Calculated properties

With PBEsol, we obtain for cadmium substituting for indium (CdIn) (site 1 of 2) in In2PbTe4Th [P2/m, #10] (1 of 8 replaced) a substitution energy of 0.7 eV.
With PBEsol, we obtain for phosphorus substituting for magnesium (PMg) in antifluorite GeMg2 (1 of 16 replaced) (remark: doubtful) a substitution energy of 1.8 eV.
With SOGGA, we obtain for Sn substituting for In (site 5 of 5) in In7GaTe8 [C2] (1 in 14) a substitution energy of 0.5 eV.
With rMS-RPBEl, we obtain for hafnium substituting for tantalum (HfTa) (4-fold site) in B2GeTa5 [Fmmm, #69] (1 of 20 replaced) (remark: doubtful: it includes the strain energy of another functional's geometry) a substitution energy of 0.9 eV.